Computed values

Task: estimate the the study of doping limits (r2SCAN+rVV10, against HSE06's band edges) result for ZnMg2S3 (Cc).
Answer: n-type doping limit below the conduction band minimum 0.19 eV and p-type Fermi-level pinning energy above the valence-band maximum 0.26 eV

Task: estimate the r2SCAN result for Ru2LaGeN (Cmcm).
Answer: modulus of elasticity in shear 70 GPa and modulus of elasticity 185 GPa

Task: estimate the r2SCAN result for Cu7Pt2 (Cmcm).
Answer: ΔE_f -0.05 eV per atom

Task: estimate the HSE06 result for LaYTa2P4O24S2 (P1).
Answer: average volume per atom 15.7 A^3/atom

Q: What does PBEsol give for the (10-10) face of MAX-phase SnHf2N?
A: The surface energy γ is 1.43 J m⁻².

Task: estimate the r2SCANh result for Mg15SnGe8Si8N32 (P1).
Answer: theoretical E_g^SOC 1.73 eV, ρ 4.03 g/cm3 and formation energy with respect to competing phases 103 meV atom⁻¹

Task: estimate the r2SCAN result for the (1 0 0) face of spinel zinc indate (remark: may be polar).
Answer: surface energy γ 1.53 J m⁻²

Q: What does r2SCAN give for the (150) surface of Nd2CuSn6 (Cmmm)?
A: The work function φ is 3.74 eV.